First-principles data

formula, symmetry, expt., theory, thermal expansion coefficient along the c axis at 300 K from a machine-learned potential [ppm/°C]
CLa8N6, Fm-3m, -, "a learned potential, quasi-harmonic to first order, on a structure that the potential relaxed and DFT didn't", 11.5
Al3ScSe6, P622, -, "a learned potential, quasi-harmonic to first order, on a structure that the potential relaxed and DFT didn't", 6.8
La2CeZr2W3N12, I41/acd, -, "a learned potential, quasi-harmonic to first order, on a structure that the potential relaxed and DFT didn't", 5.7
Al4B2Mo2Ru, Pmmn, -, "a learned potential, quasi-harmonic to first order, on a structure that the potential relaxed and DFT didn't", 9.3
VSi2 (vanadium disilicide), P6222, linear thermal expansion coefficient 11.2 10⁻⁶/K (298 K), "a learned potential, quasi-harmonic to first order, on a structure that the potential relaxed and DFT didn't", 7.1
La3Ag3Sb4, I-43d, -, "a learned potential, quasi-harmonic to first order, on a structure that the potential relaxed and DFT didn't", 12.5
LaCo13, Fm-3c, -, "a learned potential, quasi-harmonic to first order, on a structure that the potential relaxed and DFT didn't", 11.0
PmPd7As2, Fm-3m, -, "a learned potential, quasi-harmonic to first order, on a structure that the potential relaxed and DFT didn't", 14.9